Computed values

HSE06 hybrid DFT predicts that trigonal ScGa₂AsO₆ in P3̄, #147 has a calculated band gap of 5.05 eV. r2SCAN meta-GGA gives hexagonal Nd₃CuGeO₇ in P6₃, #173 a density of 7.08 g/cm³.